Calculated properties

DFT-LDA predicts that V<sub>2</sub>Te<sub>3</sub> (C2/m, no. 12) (remark: doubtful: it includes the strain energy of another functional's geometry) has a heat of formation of -0.3 eV/atom.
r²SCAN gives a thin (11-20)-oriented layer of AlAu<sub>6</sub>MgBa<sub>2</sub> (~10 Å thick, indexed on the ordered crystal's axes, outermost Au replaced by Cu) a work function φ of 3.7 eV.
GGA-PBEsol gives the (010) Sc<sub>2</sub>Fe<sub>2</sub>CSn<sub>2</sub> surface (C2/m, no. 12) (8.4 Å thin film) a net spin moment of 0.4 μB per atom.
HSE gives a neutral N vacancy defect (site 5 of 5) in Mo<sub>3</sub>Nb<sub>3</sub>CN<sub>5</sub> (P3m1, no. 156) (supercell size: 48 atoms) a N(E) within ~0.4 eV of E<sub>F</sub> of 0.397 states/eV per atom.
r²SCAN+rVV10 gives As substituting for Ni in NiB (Cmcm) (1 in 12) a N(E) within ~0.4 eV of E<sub>F</sub> of 0.389 states/eV per atom.
r²SCAN predicts that the (010) PtCoLa<sub>2</sub>Ge<sub>4</sub> surface (Amm2, no. 38) (10.7 Å thin film) has a surface formation energy of 1.3 J/m².
HSE predicts that the (11-20) surface of TiTaZnC (R3m) (6.1 Å film) has a work function φ of 3.1 eV.
r²SCAN+SOC gives the (11-20) Au<sub>3</sub>Pt surface (R-3m, no. 166) (8.5 Å thin film) a work function φ of 5.0 eV.
HSE gives BeZnTe2 (Pna21) a V/N of 25 Å^3/atom.
GGA-PBEsol predicts that the (100) surface of Sc5AsTe5 (C2/m) (18.1 Å film) has a surface formation energy of 1.0 J/m².
r²SCAN predicts that a Zn-on-Pt substitution (site 1 of 7) in Al<sub>5</sub>Pt<sub>11</sub> (P2/m, no. 10) (substitution level 1/22) has a substitution energy E<sub>sub</sub> of -0.6 eV.
r²SCAN+SOC gives USSe (Pnma, no. 62) a N(E) within ~0.4 eV of E<sub>F</sub> of 0.732 states/eV per atom, a maximum atom-resolved spin moment of 1.993 Bohr magnetons and a maximum on-site orbital magnetic moment (absolute value) of 1.240 Bohr magnetons.
r²SCAN gives Al<sub>2</sub>ZnO<sub>4</sub> spinel a heat of formation of -3.0 eV/atom. When it is measured, the formation enthalpy is -2071 kJ/mol (298 K).
PET-OMat-S (machine-learned potential) gives GaZn<sub>4</sub>Au (P4/mmm, no. 123) a minimum optical phonon frequency ω<sub>min</sub> at the Γ point (imaginary modes negative) of 55.28 cm⁻¹.
RS-DDH gives a neutral F vacancy defect (site 1 of 3) in KTeOF<sub>3</sub> (P2<sub>1</sub>, no. 4) (supercell size: 24 atoms) (remark: doubtful) a theoretical widest band gap in the vicinity of the Fermi level of 4.372 eV.
r²SCAN+D3(BJ) gives GaSI (Pmn2<sub>1</sub>, no. 31) a unit cell dimension a of 3.818 Å, a unit cell dimension b of 8.993 Å, a c of 5.150 Å, a mass per unit volume of 4.295 g/cm³, a mean nearest-neighbour (NN) spacing of 2.360 Å and a mean bond length at the Ga site for 4-fold coordination of 2.368 Å. When GaSI (phase not stated) is measured, the density is 3.74 g/cm³.
MACE-MPA-0 (machine-learned potential) gives ScLaO<sub>3</sub> (P-6m2, no. 187) a second-order elastic constant C<sub>44</sub> of 23.21 GPa, a Poisson's ratio (Voigt–Reuss–Hill average) of 0.349, a v<sub>L</sub> (polycrystal) of 6.284 km s⁻¹, a polycrystalline transverse sound velocity of 3.025 km s⁻¹ and an elastic Debye temperature θ<sub>D</sub> of 380.4 K.
GAM predicts that the (100) surface of Sc5Bi (Cmmm) (6.7 Å film) has a work function φ of 3.1 eV.
rMS-RPBEl predicts that the (110) Zn<sub>2</sub>OS surface (I-42d, no. 122) (7.0 Å thin film) has an ionization potential (IP) of 5.8 eV.
SevenNet-l3i5 (machine-learned potential) predicts that a Ba-on-Cs substitution in Cs<sub>2</sub>Sb<sub>2</sub>Al<sub>2</sub>O<sub>7</sub> (P-3m1, no. 164) (substitution level 1/6) has a substitution energy E<sub>sub</sub> of -1.8 eV.
GGA-PBEsol predicts that Zn<sub>8</sub>PtCa<sub>3</sub> (R-3m, no. 166) has a N(E) within ~0.4 eV of E<sub>F</sub> of 0.422 states/eV per atom.
BEEF-vdW predicts that IrSr (Pnma, no. 62) has a theoretical bandgap energy of 0.0 eV.
GGA-PBEsol gives Br substituting for F (site 2 of 5) in CsBC2F8 (P21/m) (1 in 16) a theoretical widest band gap in the vicinity of the Fermi level of 5.122 eV and a theoretical E<sub>LUMO</sub> − E<sub>HOMO</sub> of 5.122 eV.
MACE-MPA-0 (machine-learned potential) predicts that ordered Ba<sub>0.5</sub>Ca<sub>0.5</sub>IrO<sub>4</sub> (C2, no. 5) (remark: doubtful: the cell and its end members may not have kept one structure) has a ΔE<sub>mix</sub> vs. C2/c BaIrO<sub>4</sub> and C2/c CaIrO<sub>4</sub> of 15.91 meV atom⁻¹.